formula	space group	case	functional	remark	result
atomic Si adsorbed on Si-terminated tetragonal MoSi2(112) precovered with 14.5 O per nm²	-	1.24 nm² cell	RPBE//rev-vdW-DF2	the same calculation in rev-vdW-DF2 missed its lab check on clean surfaces; the surface itself rearranges; the layer rearranges into a higher form than its reference, and a lower one may exist; the layer has a lower arrangement that the search missed; may include a further rebuilding of the surface	reaction energy of formation from gaseous SiH4 and gaseous H2 1.39 eV; coverage-induced change in adsorption energy from the clean surface (positive if weaker) 1.37 eV
Ge	-	vacancy paired with a substitutional N impurity, at the measured lattice, charge 0, spin 1/2, about Cs symmetry, nucleus: Ge with 4 Ge at 2.45 to 2.47 Å, 2.47 Å from the atom with the most spin, mean of 2 alike	HSE06	probably depends on the cell's size; sensitive to the k-mesh	Voronoi atomic spin population ρ 0.046 electrons; local s-channel spin population (PAW-sphere projection) 0.002 electrons; PAW-sphere p spin population of the atom 0.019 electrons; d-orbital spin population in the atom's PAW sphere 0.003 electrons
bare GaN(10-10)	-	surface Ga atom (bonded to 3 N, and to N of the adsorbate; 0.1 Å below the adsorbate-free surface's top heavy atom) beside reacted NF3 (split into N2 (with N from the slab, on Ga) and 3 × F (on Ga)), coverage 1.01 per nm²	PBEsol ΔSCF on r2SCAN+rVV10 geometries	its lab check passed, but had no case like this; other products may be lower	Ga 2p3/2 chemical shift referenced to the substrate's own Ga 2p3/2 line 1.11 eV
gas-phase reaction between AlH(CH3)2 and SiHCl yielding the insertion product Al(SiH2Cl)(CH3)2	-	-	ωB97X-D3(BJ)	-	entropy of reaction at 298 K and 1 bar -156.5 J/(mol K); zero-point vibrational energy contribution to the heat of reaction 13.4 kJ mol⁻¹
Ga dangling bond (backed by two As and one O) with Mg in place of the Ga near the interface of Al2O3 on cation-terminated In0.5Ga0.5As(001)	-	0.3 Å into the In0.5Ga0.5As from interface 2, the lower cation-terminated (001) face of In0.5Ga0.5As against Al2O3	r2SCAN	one site in one model; the defect moves or rebonds away from this site; not checked against measurements	passivation reaction energy (negative if exothermic) exchanging atoms with hcp Mg and α-Ga (Fermi level at mid-gap of In0.5Ga0.5As) -1.48 eV
an O vacancy with added 2 F near the interface of amorphous HfO2 on amorphous SiO2 (model 2)	-	0.3 Å into the amorphous HfO2 from interface 1	r2SCAN	one site in one model; a lower structure may be missing; not checked against measurements	Eb relative to 2 free F atoms (positive if bound), EF at the VBM of a-HfO2 6.18 eV; binding energy of 2 F relative to free atoms (positive = bound), with the Fermi level at midgap of amorphous HfO2 10.63 eV
interstitial hydrogen in amorphous InGaZnO4	-	mean over samples	HSE06 + transition-state theory with r2SCAN prefactors	a learned potential made the glass; the activation energy is too high, to judge by measurements	log10 D_eff [cm²/s] (T = 100 °C, EF = CBM, trapping at q = -1) -18.3; log10 D_eff [cm²/s] (T = 200 °C, EF = CBM, trapping at q = -1) -14.8
amorphous Ga2O3	-	one Ar atom, at one cell's bottleneck, centred 2.05 Å from the nearest atom of the undisturbed glass, closest contact Ar to Ga 2.48 Å	PBE0-D3(BJ) on r2SCAN+rVV10 geometries	not checked against measurements; a learned potential made the glass; bonds of the glass change; one of the path's saddles is unconfirmed, so the barrier may be too low; a lower path may be missing	overall permeation barrier along the optimal minimum-energy path (MEP) through the glass, referenced to the isolated gas species 4.18 eV; ETS − E_min for diffusion (TS: highest point of the easiest path through the glass, min: lowest-energy site) 3.35 eV
N,N'-dimethylacetamidinate (Me-amd) dissociation Al(Me-amd)(C2H5)2* → Al(C2H5)2* + Me-amd* on Al/Ru-terminated RuAl(110)	-	Me-amd: N,N'-dimethylacetamidinate	harmonic transition-state theory on rev-vdW-DF2	this method missed its lab check on barriers	log10(kf/s⁻¹) at 200 °C 10.5; log10(kf/s⁻¹) at 300 °C 11.0; log10(kf/s⁻¹) at 400 °C 11.3; log10 of the reverse reaction rate per site in s⁻¹ at unit coverages and 300 °C 8.8; log10 of the fraction of gas-phase collisions with the surface that lead to reaction at 300 °C 0.0
bond cleavage in HCOOH* to yield CHOH* and O* on Ir(211) with an acetylacetonate adlayer of 1.6 ligands nm⁻²	-	1.82 nm² cell, acac: acetylacetonate	rev-vdW-DF2	this method missed its lab check on clean surfaces' barriers; the layer has a lower arrangement that the search missed; counts from the reactant's rearranged layer; the top may be too high, as its layer is in a higher form than the reactant's; the search may have missed a lower arrangement of the layer; any barrier to entering the layer is left out	saddle-point energy with respect to the gaseous reactant -0.29 eV
amorphous Al2O3 sandwiched between TaN(001) electrodes	-	mean line of the regular Al atoms 3 to 5.5 Å from the metal in the amorphous Al2O3 in a stack	PBEsol ΔSCF on r2SCAN geometries	one small model of the interface; the stack has a lower, rebuilt form; the oxide's binding energies are probably too high	Al 2p CEBE (zero at EF, scale calibrated to one measured line) 75.96 eV
the aqueous conversion of [Ce(C7H4O3)(H2O)6]⁺ (square antiprismatic, doublet, ligand bound by 1 carboxyl O and 1 phenolic O) to [Ce(C7H4O3)(H2O)7]⁺ (capped square antiprismatic, doublet, ligand bound by 1 carboxyl O and 1 phenolic O)	-	balanced by liquid water; ligand, in any protonation state: salicylate	LC-ωPBE-D3(BJ)/SMD//B3LYP-D4 with no outer waters	not checked against measurements	ΔG⦵ at 25 °C 11.3 kJ mol⁻¹
rhombohedral BaTiO3	R3m, #160	Bi-for-Ti substitution	DD-RSH-CAM	spin-orbit coupling matters here, and is left out; this method missed its lab check	(+/−) level relative to the valence band maximum 2.64 eV; (+/−) level's depth below the conduction band minimum 2.55 eV
an O vacancy in amorphous In-Nb oxide (In:Nb = 5:1)	-	mean over sites, Fermi level at the conduction band minimum, against ½O2	r2SCAN	a learned potential made the glass; not checked against measurements; single trapped electrons weren't searched, and may be lower in hybrids; some of its traps are shallow in r2SCAN, and may ionise in a larger cell; at some sites another trap is over 1 eV lower	energy of formation for charge state 0 3.78 eV
Rh	Fm-3m, #225	iodine atoms randomly occupying rhodium lattice sites, 2.9 per 100 lattice sites	r2SCAN on PBEsol geometries	-	approximate Rh share of the projected DOS at the Fermi level 99 %; approximate I share of the projected DOS at the Fermi level 1 %
amorphous In-Ga-Zn-O (In:Ga:Zn = 3:1:1)	-	O atom (bonded to 4 In; 3.28 Å from the defect) at interstitial H (charge -1; as a hydroxyl; nearest metals Zn at 2.4 Å, Zn at 2.7 Å, In at 2.7 Å, In at 2.9 Å and In at 2.9 Å)	LAK on r2SCAN geometries	such values missed their lab check; a learned potential made the glass; metals trap two of the electrons, and in HSE06 such forms are almost never as stable as charge +1; includes a lasting rearrangement of the glass	¹⁷O quadrupolar coupling constant C_Q -2.41 MHz
indium zinc oxide (amorphous, 5 In per 1 Zn)	-	O atom (bonded to 4 In; 3.08 Å from the defect) at an O vacancy holding one H (charge +1; as H on metal; the missing O was bonded to 3 In and 1 Zn; nearest metals In at 1.8 Å, In at 2.0 Å, Zn at 2.2 Å, In at 2.4 Å and In at 3.4 Å)	r2SCAN	not checked against measurements; a learned potential made the glass; includes a lasting rearrangement of the glass; without the cell's charged background, about 0.2 eV higher per unit of positive charge; with the core hole its sign may differ	initial-state O 1s core-level binding energy shift relative to the O average in the defect-free film 0.16 eV; initial-state O 1s core-level binding energy shift relative to the same atom in the defect-free structure 0.21 eV
parallel-stacked heterobilayer of HfS2 on GaS sliding from the AbbA BcA to the AbbA CaB configuration	-	sites lettered from the bottom, anions in capitals, strained to a common lattice	rev-vdW-DF2	not checked against measurements; this method probably binds layers somewhat too strongly	interlayer binding energy (in AbbA BcA stacking) 17.38 meV/Å²; ΔE_slide from AbbA BcA stacking 18.83 meV per unit cell; sliding barrier per area (out of AbbA BcA stacking) 1.669 meV/Å²; sliding barrier out of AbbA CaB stacking 7.20 meV per unit cell
the aqueous cleavage of the Si-N bond of Si(OH)F2-NHSiH3 (a cluster model of silicon nitride) by HO2⁻ (keeping its O-O bond)	-	3 further explicit waters, etchant at 1 mol/L, associative path	PBE0-D3(BJ)/SMD//B3LYP-D4	this method missed its lab check; a deeper minimum may come first, from which it would be higher; ωB97M-V's Si-N barriers are far below those from measured etch rates	effective activation Gibbs energy at 25 °C (maximum rise above the lowest preceding minimum, reactants included) 46.0 kJ mol⁻¹; log₁₀(k_TST/s⁻¹) per bond (25 °C, [etchant] = 1 M) 4.7
monoclinic HfO2	P21/c	In on Hf's site next to In on Hf's site, charge -1, spin 1/2, about C1 symmetry, nucleus: Hf with 7 O at 2.04 to 2.27 Å, 4.78 Å from the atom with the most spin	HSE06	this charge is never the stable one; the isotropic part lacks core polarization	smallest-magnitude principal value of the ¹⁷⁷Hf hyperfine tensor 0.87 MHz; hafnium-177 hyperfine interaction tensor eigenvalue with the middle absolute value 0.89 MHz; principal component of A(¹⁷⁷Hf) with the largest absolute value 2.73 MHz
SiO2 on Si(001), model 2	-	Si dangling bond (backed by three Si, a model of the Pb1 centre) near the interface, 1.1 Å into the Si from interface 2, total charge 0, reaction: Si• + HF → Si-F + H	r2SCAN + harmonic transition-state theory	one path at one site in one model; the released atom ends up bonded, not free; an end point may not be fully relaxed; the products have a lower arrangement; only H's modes are counted; no tunnelling; not checked against measurements	KIE (kH/kD) of the reverse reaction at 125 °C 2.2; KIE (kH/kD) of the reverse reaction at 400 °C 1.7
Si–Ge bond oxidation by aqueous H2O2/NH3 in the Si(GeH3)2(OH)-GeH3 cluster model of SiGe	-	3 further explicit waters, etchant at 1 mol/L, its parts already together, multistep oxidation	ωB97M-V/SMD//B3LYP-D4	this method missed its lab check	Gibbs free energy of the reactant complex relative to the separated reactants at 25 °C 18.1 kJ mol⁻¹; G_rel of the 1st TS (forming Si–O bond, 25 °C, zero at separated reactants) 68.7 kJ mol⁻¹; G(adduct intermediate) − G(separated reactants) at 25 °C 31.5 kJ mol⁻¹; Gibbs free energy change from the free reactants to the second transition state (Ge–O bond forms as the Si–Ge and O–O bonds break and hydrogen is transferred) at 25 °C 57.2 kJ mol⁻¹; ΔG of the product complex vs. separated reactants (25 °C) -428.6 kJ mol⁻¹
hydroxylated hexagonal La2O3(0001) at a coverage of 10.0 OH per nm²	-	band of the O-H stretch of weakly hydrogen-bonded OH bonded to three La (one mode per cell) at the reacting site after the step O-H* + SiMe3(NMe2) → O-SiMe3* + HNMe2, 1.2 nm² cell	r2SCAN+rVV10	such values missed their lab check in r2SCAN+rVV10; one of several forms of this termination; the product may have lower forms; rough for a hydrogen-bonded group	anharmonic frequency (Morse estimate) 3597 cm⁻¹
amorphous In-Ga-Zn-O (In:Ga:Zn = 2:1:2)	-	O atom (bonded to 2 In and 1 Ga; 2.77 Å from the defect) at interstitial H (charge -1; as H on metal; nearest metals Ga at 1.6 Å, Ga at 1.9 Å, Zn at 3.1 Å, In at 3.1 Å and Ga at 3.4 Å)	LAK on r2SCAN geometries	such values missed their lab check; a learned potential made the glass; usually not the lowest form at this charge; includes a lasting rearrangement of the glass	¹⁷O quadrupolar coupling constant C_Q 5.92 MHz